TiFe7 (Im-3m), neutral Fe vacancy (next to 6 Fe and 2 Ti), 32-atom cell, Ti-rich by DFT-PBEsol (remark: doubtful) -> defect formation enthalpy ΔH_f 1.9 eV